Within r²SCAN+rVV10, a substitutional palladium impurity at the beryllium site in B3 BeTe (1 in 27) is found to have a largest spin moment on one atom of 0.574 μB.
Within DFT (r2SCAN), the (1 1 0) CoRuScZr surface (space group P4mm) (4.5 Å film) (remark: doubtful) is found to have a largest spin moment on one atom of 0.855 μB.
MgNiO$_4$Zn$_2$ (space group Cmmm) was studied in OFR2, where its largest spin moment on one atom equals 1.594 μB and its energy of mixing from Mg3NiO4 and Zn3NiO4 in the Cmmm structure equals 4.070 meV/atom.
perovskite CrO$_3$Yb was studied in TASK (remark: 4f levels left out; 4f moments left out), where its largest spin moment on one atom equals 2.998 μB. As measured, it has an ordered moment of 2.8 μB (orthorhombic perovskite, for Cr, neutron diffraction).